Calculated properties

- Fr3LuF6 in I4/m, neutral V_F (4-fold site), supercell size: 30 atoms: DFT (PBEsol) total spin moment per cell 0.926 μB, largest atomic spin magnetic moment 0.032 μB
- AgCu4Al3 in P3m1: DFT (PBEsol) bulk elastic modulus 121 GPa